First-principles data

Formula; Symmetry; Theory; Result
In₃AsS₃; Cm; RS-DDH; calculated smallest direct gap 1.366 eV
Cu₃PSe₄; P4̄3m; vdW-DF3-opt1; ΔEf -0.09 eV atom⁻¹
intermetallic Ti₂PtCuAl₂; P6̄m2; PBEsol; atomic volume 14.7 Å3/atom
intermetallic LaYAgCu; P4mm; PET-MAD-S 1.6 (machine-learned potential); bulk modulus B0 58 GPa